Simulation summary

We ran PBE on RbSbSe₂ (C2/c) and found that its net magnetic moment is 0.0 μB/atom.
We ran r2SCAN+rVV10 on LaAlN₂ (P4/nmm) and found that its net magnetic moment is 0.0 μB/atom.
We ran r2SCAN+U+rVV10 on Rb₂MoBr₆ (P4/mnc) and found that its net magnetic moment is 0.0 μB/atom.
When LuPdCd (P6̄2m) is calculated with r2SCAN, the net magnetic moment is 0.0 μB/atom.
When Ca₂P₂Se₆ (P2₁/c) is calculated with r2SCAN, the net magnetic moment is 0.0 μB/atom.
We ran rev-vdW-DF2 on LaHCl₂ (P6₃/mmc) and found that its net magnetic moment is 0.0 μB/atom.
When K₂AgVS₄ (Fddd) is calculated with PBE, the net magnetic moment is 0.0 μB/atom.
We ran r2SCAN on ordered Sc₀.₅Al₀.₅N (R3̄m) and found that its net magnetic moment is 0.0 μB/atom.